Calculated properties

Be3 Cd1 O4 [Pm], +1.5% equibiaxial strain in (001) by vdW-DF-cx -> theoretical band gap 1.8 eV
KYZr2O6 [Amm2] by r2SCAN -> theoretical band gap 4.2 eV
cerussite (lead carbonate) by HSE06@PBE -> theoretical band gap 4.7 eV; vs experiment: band gap = 4.4 eV
ordered Ta0.25Nb0.75P [Pmm2] by r2SCAN -> theoretical band gap 0.0 eV
ordered Zr0.5Ti0.5TaSi2 [Pmm2] by LAK -> theoretical band gap 0.0 eV
Al1 Na3 Se1 Si1 [Ima2] by HSE06@PBE -> theoretical band gap 1.3 eV
Hf1 S1 Te1, free-standing 2D crystal, under an in-plane biaxial strain of +1.2% by PW91 -> theoretical band gap 0.0 eV
h-boron nitride by LDA -> theoretical band gap 3.4 eV; vs experiment: band gap = 6.0 eV (hexagonal (α-BN), approximate)
O8 Sn1 Ti1 Zr2 [I-42m] by HSEsol -> theoretical band gap 3.5 eV
Cs2 La1 Te6 Y1 Zn2 [C2/m] by HSE06 -> theoretical band gap 2.3 eV
ordered Sn0.375Si0.625 [P3m1], constrained to the Ge3Si5 lattice by LDA -> theoretical band gap 0.0 eV
Al1 Ga2 Sb3 [P3m1] by r2SCAN+rVV10 -> theoretical band gap 0.7 eV